Calculated properties

Within r2SCAN on HSE06 geometries, B_Al-Zr_Al in 2H-AlN (charge 0, spin 1/2, about C1 symmetry, nucleus: Al with 4 N at 1.85 to 1.90 Å, 3.25 Å from the atom with the most spin) (remark: the isotropic part lacks core polarization) is found to have an isotropic component of the aluminum-27 hyperfine interaction of 35.6 MHz and a ²⁷Al anisotropic hyperfine constant b (A∥ = a + 2b) of 1.90 MHz. Within r2SCAN on HSE06 geometries, Cl_O-Zn_Al in corundum (Al₂O₃) (charge +1, spin 1/2, about C1 symmetry, nucleus: Al with 6 O at 1.82 to 2.01 Å, 1.87 Å from the atom with the most spin) (remark: the isotropic part lacks core polarization) is found to have an isotropic component of the aluminum-27 hyperfine interaction of -23.6 MHz and a ²⁷Al anisotropic hyperfine constant b (A∥ = a + 2b) of 0.81 MHz.